Task: estimate the r2SCAN+rVV10 result for rhombohedral GeSb₂I₂ [R3̄m, #166].
Answer: magnetic moment 0.00 μ_B/atom

Task: estimate the r2SCAN meta-GGA result for orthorhombic ThNbB₄ [Cmmm, #65].
Answer: magnetic moment 0.00 μ_B/atom

Task: estimate the r2SCAN meta-GGA result for cubic Li₂PdGe [F4̄3m, #216].
Answer: magnetic moment 0.00 μ_B/atom

Task: estimate the r2SCAN meta-GGA result for rhombohedral TlAcSe₂ [R3̄m, #166].
Answer: magnetic moment 0.00 μ_B/atom

Q: What does r2SCAN meta-GGA give for hexagonal CuNbS₂ [P6₃/mmc, #194]?
A: The magnetic moment is 0.00 μ_B/atom.

Task: estimate the r2SCAN meta-GGA result for Sc6OsTe2 [P-62m].
Answer: magnetic moment 0.00 μ_B/atom

Q: What does r2SCAN meta-GGA give for B2 YAu [Pm-3m]?
A: The magnetic moment is 0.00 μ_B/atom.

Task: estimate the r2SCAN meta-GGA result for orthorhombic Y₂AlSi₂ [Immm, #71].
Answer: magnetic moment 0.00 μ_B/atom

Q: What does GGA-PBEsol give for orthorhombic GeOsS [Pmn2₁, #31]?
A: The magnetic moment is 0.00 μ_B/atom.

Task: estimate the r2SCAN meta-GGA result for trigonal Zr₂SnO₆ [P312, #149].
Answer: magnetic moment 0.00 μ_B/atom

Q: What does r2SCAN meta-GGA give for LuCdIn [P-62m]?
A: The magnetic moment is 0.00 μ_B/atom.

Q: What does HSE06 hybrid DFT give for half-Heusler LiMgAs?
A: The magnetic moment is 0.00 μ_B/atom.